First-principles data

Y4InSe3 (I4/mmm), (100) surface, 8.7 Å film / PET-OMat-S (machine-learned potential) / surface energy 0.48 J/m2
CaScSn6 (#123), Hf dopant on a Ca site, sublattice concentration 1/4 / DFT-PBEsol / lattice constant a 4.622 Å / lattice constant c 9.131 Å / mean distance from the doped site to its 12 nearest neighbours 3.233 Å / change in volume per atom -1.010 %
Ag5Pt (#12) / PET-OMAD-S (machine-learned potential) / formation energy 0.01 eV/atom
CoFePt (#187) / EAM (force field) / shear modulus (Hill average) 60.53 GPa / Young's modulus (Hill average) 167.2 GPa / elastic constant C11 385.7 GPa / elastic constant C12 210.9 GPa / elastic constant C13 138.0 GPa / elastic constant C33 376.0 GPa
S2Se4Zr3 (#12) / SevenNet-0+D3(BJ) (machine-learned potential) / bulk modulus 30 GPa
PtSSe3Zr (#8) / HSE06+D3 / calculated band gap 1.04 eV
Ag4Zn5Al (P4/mmm), (110) surface, 3.9 Å film / DFT-r2SCAN (remark: doubtful) / density of states within about 0.2 eV of the Fermi level 0.290 states/eV per atom
O2SSeTe2 (#6) / MACE-MPA-0+D3(BJ) (machine-learned potential) / volume 20.5 Å³/atom
C3Mg2 (010) (#12), d_slab = 7.0 Å / DFT-HSE06 / surface energy 0.73 J/m2
GaInSb2 (#160), Cd dopant on an In site (site 2 of 2), sublattice concentration 1/8 / DFT-r2SCAN / lattice constant a 4.470 Å / lattice constant c 44.23 Å / mean distance from the doped site to its 4 nearest neighbours 2.764 Å / change in volume per atom -0.442 %
Pd2Si (#225), Ga dopant on a Si site, sublattice concentration 1/8 / DFT-PBEsol / substitution energy 0.27 eV
CoNi3 (11-20) (#166), d_slab = 4.9 Å / DFT-PBEsol / work function 4.56 eV
Al2AsIn2Sb3 (#6) / DFT-r2SCAN / lattice constant a 7.210 Å / lattice constant b 4.391 Å / lattice constant c 7.656 Å
As2Cs3Li3 (#166), Pb dopant on a Li site, sublattice concentration 1/12 / DFT (LDA) / net spin moment of the cell 1 μB / largest spin moment on one atom 0.260 μB
Fe3Ga2 (R-3m), (11-20) surface, 6.1 Å film / vdW-DF-cx / density of states within about 0.2 eV of the Fermi level 0.946 states/eV per atom / spin polarisation near the Fermi level -48.42 % / largest spin moment on one atom 2.477 μB
rutile VO2 (P42/mnm) / DFT (LDA) / density of states within about 0.4 eV of the Fermi level 0.660 states/eV per atom / spin polarisation near the Fermi level 47.42 % / largest spin moment on one atom 0.915 μB